Within r²SCAN, orthorhombic Er2 In1 Ni2 (Cmmm) is found to have a formation enthalpy of -0.6 eV per atom. Within r2SCAN+rVV10, orthorhombic Bi2 Cu1 O6 Sr2 (Cccm) is found to have a formation enthalpy of -1.9 eV per atom. Within r²SCAN, ScZrCoSi2 (C2/m) is found to have a formation enthalpy of -0.9 eV per atom. rhombohedral B2 Cs2 O6 Ti1 (R-3m) was studied in r²SCAN, where its formation enthalpy equals -2.6 eV per atom.